Crystal, System, Theory, Remark, Result
an O vacancy with added NH near the interface of amorphous HfO2 on amorphous SiO2, 0.3 Å into the amorphous HfO2 from interface 1, TASK, one site in one model; the glass itself may hold the carrier; includes a wider rearrangement of the stack; the same calculation in HSE06 missed its lab check, 0/-2 CTL referenced to the VBM of amorphous HfO2 4.34 eV
O vacancy near the amorphous HfO2/amorphous Al2O3 interface, "at a depth of 5.0 Å in amorphous Al2O3 from interface 1, 3-fold coordinated by Al", TASK, one site in one model; a metastable level in HSE06; includes a wider rearrangement of the stack; a lower state of another sort isn't counted; not converged with the cell's size; an unsure charge correction; a lower structure may be missing; the same calculation in HSE06 missed its lab check, +2/+1 CTL referenced to the VBM of amorphous HfO2 3.32 eV